Simulation summary

| Formula | Functional | Energy per unit interface area [J/m²] |
|---|---|---|
| SrVO3 on 6H-SiC(0001) | r2SCAN meta-GGA | -2.34 |